Calculated properties

| compound | space group | theory | remark | surface energy γ [J m⁻²] |
|---|---|---|---|---|
| NbRh6Zr(110) slab | Fm-3m, No. 225 | DFT (r2SCAN) | - | 2.63 |
| K2O8V3(001) slab | P4bm, No. 100 | DFT (r2SCAN) | may be polar | 0.41 |
| AlGe5LuMn6(0001) slab | P-6m2, No. 187 | DFT (r2SCAN) | - | 1.38 |
| LaO4Y(11-1) slab | P2_1/m, No. 11 | DFT (r2SCAN) | - | 0.78 |